DFT results

reconstructed F-terminated a-Al2O3 surface, recoil ejection of AlF2 from the surface, kick along the outward normal to the group AlF2 as a whole with ligands that it shared with its neighbours, which has 4 Al-O and 2 F-Al bonds to the surface and whose Al lies 2.99 Å below the highest atom, 1.11 nm² cell at 0 K, one trajectory after a recoil of 22.45 eV by r2SCAN molecular dynamics (remark: a learned potential made the glass) -> AlF2 kinetic energy perpendicular to the surface at 6.69 fs 20.40 eV, AlF2 kinetic energy perpendicular to the surface at 13.68 fs 16.97 eV, AlF2 kinetic energy perpendicular to the surface at 20.86 fs 14.13 eV, AlF2 kinetic energy perpendicular to the surface at 29.38 fs 11.85 eV, AlF2 kinetic energy perpendicular to the surface at 37.49 fs 10.33 eV, AlF2 kinetic energy perpendicular to the surface at 47.6 fs 8.68 eV